Calculated properties

At the SevenNet-l3i5 (machine-learned potential) level, LaY₂Co₄Ga₂ in No. 12 shows a formation enthalpy of -0.40 eV atom⁻¹.